## BaNiGa2 (space group Cmcm), (001) surface, 7.1 Å film
r2SCAN meta-GGA results
mean nearest-neighbour distance: 2.573 angstrom
film thickness t from the outermost nuclear positions: 5.664 angstrom
shortest interatomic distance: 2.353 angstrom

## tetragonal Cu₂STe (space group #99), isolated sheet, 1-layer
r2SCAN+D3(BJ) results
mean nearest-neighbour distance: 2.360 angstrom
z_max − z_min of the atomic positions: 3.337 angstrom
lattice parameter a: 3.594 angstrom

## Pt2AuZn7 (space group P3m1), (11-20) surface, 4.3 Å film
r2SCAN meta-GGA results
mean nearest-neighbour distance: 2.514 angstrom
film thickness t from the outermost nuclear positions: 3.183 angstrom
shortest interatomic distance: 2.476 angstrom

## stibnite Sb₂S₃ (space group #62), isolated sheet, 2-layer slab
r2SCAN+D3(BJ) results
mean nearest-neighbour distance: 2.498 angstrom
z_max − z_min of the atomic positions: 10.47 angstrom
mean spacing of neighbouring layers: 5.756 angstrom